| crystal | space group | system | theory | remark | E_vac − E_CBM [eV] | experiment |
|---|---|---|---|---|---|---|
| (1 0 0) SiGeO4 surface | P-421m | 4.4 Å film | DFT-r2SCAN | - | 3.9 | - |
| (1 0 0) HInO2 surface | Pmn21 | 8.3 Å film | DFT-r2SCAN | - | 4.4 | - |
| Ga2S3 | R-3 | (11-20) surface, 12.4 Å film | DFT-PBEsol | doubtful: the cells may differ in a second way, such as a distortion that only some of them made, so their differences needn't come from the stated change | 4.5 | - |
| (0 0 1) rock salt PbSe surface | - | 12.4 Å film | revPBE | - | 3.2 | PbSe (Fm-3m): electron affinity = 4.2 eV |
| (1 1 0) body-centered tetragonal ZnO surface | - | 9.8 Å film | DFT-r2SCAN | - | 4.5 | ZnO (P63mc): electron affinity = 4.2 eV |
| GeSb2SeTe3 | R3m | sheet, 2 layers | DFT-PBE | - | 4.6 | - |
| Ga2AlAs3 | Imm2 | (010) surface, 18.1 Å film | optB88-vdW | - | 4.4 | - |
| (11-20) MgCdAsCl surface | P3m1 | 8.8 Å film | DFT-r2SCAN | doubtful: the cells may differ in a second way, such as a distortion that only some of them made, so their differences needn't come from the stated change | 4.8 | - |